Simulation summary

We ran HSE06-D3(BJ) on r²SCAN+rVV10 geometries on a bilayer of MoSSe (Se-Mo-S from the bottom) on WSe2 in AbA AcA stacking (sites lettered from the bottom, anions in capitals, strained to a common lattice) (remark: not checked against measurements; sensitive to the layer spacing, which this method didn't relax) and found that its energy relative to AbA BaB stacking is 132.91 meV per unit cell.

We ran LDA on a bilayer of MoSSe (Se-Mo-S from the bottom) on MoSSe (S-Mo-Se from the bottom) midway between AbA BaB and AbA CbC stacking (sites lettered from the bottom, anions in capitals) (remark: not checked against measurements) and found that its energy relative to AbA BaB stacking is 34.26 meV per unit cell and its interlayer spacing between the facing atomic planes is 3.287 Å.

When a bilayer of H-WSTe (S-W-Te from the bottom) on MoSe2 with its upper layer shifted 1/6 of the cell's long diagonal from AbA AcA stacking (sites lettered from the bottom, anions in capitals, strained to a common lattice, AbA BaB is at 1/3) is calculated with r²SCAN+rVV10 (remark: not checked against measurements), the energy relative to AbA BaB stacking is 45.89 meV per unit cell, the interlayer spacing between the facing atomic planes is 3.498 Å and the electrostatic potential step (vacuum above minus below) is 1432.6 mV.